Calculated properties

We ran r2SCAN on Ba substituting for Ac in K2AcBiSe4 in P2/m (1 in 4) and found that its length of lattice vector a is 7.683 Å, its cell length b is 4.451 Å, its lattice parameter c is 8.112 Å, its average nearest-neighbor distance at the 6-coordinate dopant site is 3.215 Å and its volume change per atom is 0.728 %.

We ran LDA on the point defect Fe_{Bi} in bismuth oxyselenide in I4/mmm (sublattice concentration 1/10) and found that its net μ_spin per cell is 5 μ_B and its highest spin magnetic moment among all atomic sites is 3.919 μ_B.

We ran r2SCAN on BaZnSn in Cmc21 and found that its near-Fermi-level density of states (DOS, window half-width ≈ 0.4 eV) is 0.278 states/eV per atom.

When Y2Sb in P4/nmm is calculated with r2SCAN+SOC (remark: doubtful: it includes the strain energy of another functional's geometry), the ΔHf is -0.99 eV/atom.

When Ta3Ni4 in I4/mmm is calculated with EAM (force field) (remark: doubtful: it relaxed to a cell whose proportions differ from the given one's by over 8%; without LO-TO splitting), the top zone-centre optical mode is 245 cm-1.

When the point defect S_{P} in Ba2MgP2 in Ibam (sublattice concentration 1/12) is calculated with SevenNet-l3i5+D3(BJ) (machine-learned potential), the substitution energy E_sub is -1.73 eV.

When L12 MnPt3 in Pm-3m is calculated with LDA, the calculated bandgap energy is 0.00 eV.

We ran HSE03 on TiAl3N4 in I4/mmm and found that its calculated bandgap energy is 0.00 eV.

When the (11-20) surface of Au2AgInSb in P3m1 (8.6 Å film) is calculated with r2SCAN+SOC, the work function is 4.50 eV.

We ran PBEsol+U on DyAl in Pm-3m and found that its net spin moment is 2.44 μB/atom.

We ran PET-OMAD-S (machine-learned potential) on W substituting for Sc in ScTe2 in C2/m (1 in 10) and found that its substitution energy E_sub is 3.99 eV.

When AlB2-type plutonium diboride in P6/mmm is calculated with r2SCAN (remark: not the ground state), the near-Fermi-level density of states (DOS, window half-width ≈ 0.4 eV) is 0.878 states/eV per atom, the spin polarization near the Fermi level is 56.15 % and the highest spin magnetic moment among all atomic sites is 4.191 μ_B.

When the (101) surface of AgPbSeF in P4/nmm (d_slab = 11.2 Å) is calculated with HSE06, the CBM depth below vacuum is 3.73 eV.

We ran HSE06 on a (110) film of Na2LiCoH6 (about 7 Å thick, with F for the outermost H) and found that its CBM depth below vacuum is 3.75 eV.

We ran PBEsol on the (110) surface of HfMnIrRh in F-43m (d_slab = 4.4 Å) and found that its work function is 4.24 eV.

When the (100) surface of CoAu2Zn5 in I4/mmm (d_slab = 5.9 Å) is calculated with LDA (remark: doubtful: it includes the strain energy of another functional's geometry), the surface energy γ is 1.89 J/m².